Computed values

compound	space group	functional	shear modulus [GPa]	Young's modulus [GPa]	Poisson ratio	density [g/cm³]	hydrostatic bulk modulus [GPa]	universal anisotropy index
AuTe₂F	Cm, monoclinic	r2SCAN+rVV10	16.9	44.0	0.30	8.00	34.3	2.3